PET-OMat-S+D3(BJ) (machine-learned potential) run on monoclinic BrCl2In (C2/m), strained +3% in shear between [010] and [001] finished: wavenumber of the lowest-lying optical phonon at the Brillouin zone centre (negative if imaginary) = 52.98 cm-1